Computed values

intermetallic YPtSn (10-10) (space group #189) (12.9-Å-thick slab) was studied in DFT (PBEsol), where its E<sub>surf</sub> equals 1.45 J/m^2.

Within r2SCAN+SOC, intermetallic VAu<sub>3</sub> (100) (space group #129) (7.8-Å-thick slab) (remark: doubtful: it includes the strain energy of another functional's geometry) is found to have an E<sub>surf</sub> of 1.34 J/m^2.

Within rSCAN, the (100) facet of sodium platinum sulfide (Na<sub>2</sub>PtS<sub>2</sub>) (space group #71) (10.6-Å-thick slab) (remark: doubtful: it includes the strain energy of another functional's geometry) is found to have an E<sub>surf</sub> of 1.29 J/m^2.

intermetallic Ir<sub>8</sub>Cu (100) (space group #139) (8.1-Å-thick slab) was studied in PET-OMat-S (machine-learned potential), where its E<sub>surf</sub> equals 2.79 J/m^2.